We ran B3PW91 on BiPTe2IBr in Pm (remark: doubtful: it includes the strain energy of another functional's geometry) and found that its mixing enthalpy with respect to Pm BiPTe2I2 and Pm BiPTe2Br2 is 6.353 meV atom⁻¹.